Simulation summary

ruthenium tetracarbonyl (RuC₄O₄) in Ibam was studied in r2SCAN and r2SCAN+rVV10, where its max. polar LO freq. equals 2099 cm⁻¹.